Calculated properties

1. Sc4SiSe3 (P2/c): r²SCAN states at the Fermi level per eV per atom of its element (Sc 3d) 0.68, states at the Fermi level per eV per atom of its element (Si 3p) 0.066, states at the Fermi level per eV per atom of its element (Se 4p) 0.051
2. YFeNi4 (P-6m2, no. 187): r²SCAN states at the Fermi level per eV per atom of its element (Y 4d) 0.36, states at the Fermi level per eV per atom of its element (Fe 3d) 0.66, states at the Fermi level per eV per atom of its element (Ni 3d) 0.62
3. ordered Ta0.5Nb2.5W (I4/mmm, no. 139): r²SCAN states at the Fermi level per eV per atom of its element (Ta 5d) 1.01, states at the Fermi level per eV per atom of its element (Nb 4d) 0.92, states at the Fermi level per eV per atom of its element (W 5d) 0.87
4. Hf3IrSi3 (C2/m): r²SCAN states at the Fermi level per eV per atom of its element (Hf 5d) 0.62, states at the Fermi level per eV per atom of its element (Ir 5d) 0.48, states at the Fermi level per eV per atom of its element (Si 3p) 0.13